| compound | space group | theory | result |
|---|---|---|---|
| LuCuSeS | P3m1 | HSE06 | calculated least direct gap 2.77 eV; calculated band gap with spin-orbit coupling 2.22 eV |
| SrPdPuO6 | P-31c | HSE06 | calculated least direct gap 2.62 eV |
| In3TeCl7 | Cm | HSE06 | calculated least direct gap 3.05 eV; calculated band gap with spin-orbit coupling 2.91 eV; calculated least direct gap with spin-orbit coupling 2.93 eV |
| Na3LiZr2O6 | C2/m | HSE06 | calculated least direct gap 6.10 eV; calculated band gap with spin-orbit coupling 6.05 eV |